Formula  Case  Method  Remark  W 6s weight in the excess-electron MO of the relaxed anion [%]  W 5d weight in the excess-electron MO of the relaxed anion [%]  Proportion of the added electron's orbital lying outside the occupied shells of the free atoms at the optimized anion geometry [%]  Excess-electron orbital RMS radius (optimised anion) [Å]
gaseous WHF  name: fluorohydridotungsten  ωB97M-V//ωB97X-D3(BJ)  a ground state's spin is unsure  58  30  9  2.1
gaseous WF(NH2)  name: amidofluorotungsten  ωB97M-V//ωB97X-D3(BJ)  -  67  26  6  2.2